rutile germanium dioxide, point defect $\mathrm{Zn_{Ge}}$, charge -1, spin 1/2, about D2h symmetry, nucleus: Ge with 6 O at 1.87 to 1.92 Å, 3.42 Å from the atom with the most spin, mean of 4 alike / HSE06 (remark: the isotropic part lacks core polarization) / principal HFCC A(⁷³Ge), smallest in magnitude 4.35 MHz / principal HFCC A(⁷³Ge), intermediate in magnitude 4.85 MHz / principal component of A(⁷³Ge) with the largest absolute value 4.90 MHz
germanium (Ge), point defect $\mathrm{Cr_{i}}$, at the measured lattice, charge +1, spin 5/2, about Td symmetry, nucleus: Ge with 4 Ge at 2.43 to 2.51 Å and 1 Cr at 2.58 Å, 2.58 Å from the atom with the most spin, mean of 4 alike / HSE06 (remark: the isotropic part lacks core polarization) / principal HFCC A(⁷³Ge), smallest in magnitude 2.84 MHz / principal HFCC A(⁷³Ge), intermediate in magnitude 2.84 MHz / principal component of A(⁷³Ge) with the largest absolute value 3.79 MHz